DFT results

[r²SCAN on r²SCAN+rVV10 geometries] hydroxylated α-Al2O3(0001) (15.3 bridging OH/nm²), C atom (bonded to 2 H, O and C; one of 4 alike) of intact adsorbed Hf(OEt)4, areal coverage of 0.73 per square nanometer: atoms-in-molecules (AIM) charge on C in the ground state = 0.54 e, Bader charge on C in the core-hole state, including the charge of the hole = -0.53 e, Bader electron gain ΔN of the adsorbate in response to core ionization (overestimates the transferred charge) = 0.08, CLS_max − CLS_min for C 1s over like atoms (initial state) = 0.25 eV
[HSE06 ΔSCF on r²SCAN+rVV10 geometries] fluorinated wurtzite ZnO(10-10), with 11.9 F per nm², O atom (in ClMoO2; bonded to Mo, and to Zn of the surface) of reacted MoO2Cl2 (split into ClMoO2 (on F, O and Zn) and Cl (on Zn)), areal coverage of 0.75 per square nanometer (remark: its lab check passed, but had no case like this; the surface is metastable, as it has a lower form; other products may be lower; less sure, as electrons probably drifted into a level that the hole pulls down): O 1s XPS peak position on a binding-energy scale zeroed at the adsorbate-free surface's vacuum level and calibrated with one measured line = 538.01 eV, O 1s core-level shift with respect to the substrate line = 0.76 eV
[DD-r²SCAN] cubic In2O3, oxygen interstitial, total magnetic moment 1 μB for q = +1 and 0 μB for q = 0 (remark: such values missed their lab check): Franck–Condon energy E_FC in final charge state +1, from the ground-state geometry of initial charge state 0 = 1.25 eV, Huang-Rhys parameter for charge state +1, from the relaxed geometry of charge state 0 = 33, effective phonon energy at charge +1, +1/0 configuration coordinate = 34 meV, Franck–Condon energy E_FC in final charge state 0, from the ground-state geometry of initial charge state +1 = 1.58 eV, Huang-Rhys parameter for charge state 0, from the relaxed geometry of charge state +1 = 39, effective phonon energy at charge 0, +1/0 configuration coordinate = 39 meV
[HSE06 on r²SCAN geometries] amorphous 5:1:3 indium-gallium-zinc oxide, In atom (neighbours O at 2.20, 2.23, 2.23, 2.25, 2.30 and 2.44 Å; H at 1.88 Å; nearest metal Zn at 3.08 Å; 1.88 Å from the defect) at interstitial H (charge -1; as H on metal; nearest metals In at 1.9 Å, In at 1.9 Å, In at 2.5 Å, In at 2.8 Å and Zn at 3.3 Å) (remark: such values missed their lab check, which had only other elements; a learned potential made the glass; usually not the lowest form at this charge): indium-115 quadrupolar coupling C_Q = -168 MHz, EFG asymmetry parameter η = 0.43
[r²SCAN + spin-orbit coupling + Boltzmann transport with a constant mean free path] La2Ni3 in Cmce, #64, relaxed using the r2SCAN functional, a the shortest axis and b the longest (remark: not checked against measurements): transverse orbital magnetoresistance ratio averaged over three axes for field times mean free path of 100 T nm = 2.3 %, transverse orbital magnetoresistance ratio averaged over three axes for field times mean free path of 1000 T nm = 63 %, ordinary (orbital) longitudinal magnetoresistance averaged over three axes at a field–mean-free-path product of 100 T nm = 0.84 %, ordinary (orbital) longitudinal magnetoresistance averaged over three axes at a field–mean-free-path product of 1000 T nm = 17 %
[HSE06 (relaxed in HSE06)] single O2 molecule in an interstitial position in amorphous 1:5 In-Ga oxide, void-adjacent site where it sits as triplet O2 in charge state 0, neither O bonded to a metal (remark: a learned potential made the glass; not checked against measurements, and a related check on crystals missed; one site in one model; includes a lasting rearrangement of the glass): defect correlation energy U_eff = 0.35 eV
[vdW-DF2] O2 adsorbed on bare Ta(110), coverage 0.81 per nm², reacted: split into 2 × O (on Ta), 1 O-O bond opened: shortest adsorbate–surface O–Ta distance = 2.07 angstrom
[DFT-LDA] tetragonal (P42/nmc) HfO2 with Y on 12.5% of the cation sites and compensating vacancies on 3.12% of the O sites, stress-free, one quasi-random Hf28Y4O62 cell (remark: the same calculation in r2SCAN+rVV10 missed its lab check; the tetragonal cell is distorted, and is tetragonal only on average): energy relative to the polar orthorhombic Pca2_1 phase = -21.7 meV per formula unit